We ran r2SCAN on As1 Sc6 Te2 (space group P-62m, hexagonal) (no spin) and found that its formation energy per atom is -1.00 eV atom⁻¹.
When Ca1 Fe2 O12 Si4 (space group C2, monoclinic) is calculated with r2SCAN+U, the shear modulus G is 68 GPa and the Young's modulus is 172 GPa.
Experiment gives PbO2 (rutile type, P42/mnm) a bulk modulus of 175 GPa. We ran r2SCAN+rVV10 on pyrite-type lead dioxide and found that its bulk elastic modulus is 167 GPa.
We ran r2SCAN+rVV10 on Mg2 Na3 S6 Sb1 (space group C2/m, monoclinic) and found that its net magnetic moment μ is 0.00 μB per atom.